First-principles data

polar orthorhombic (Pca21) HfO2 with Si on 6.25% of the cation sites, with the dopants filling adjacent cation planes in turn, normal to the polar phase's b axis, stress-free, Hf30Si2O64 cell / r²SCAN+rVV10 / mean Bader charge of Si 3.29 e / mean Bader charge of Hf 2.73 e / mean Bader charge of O -1.38 e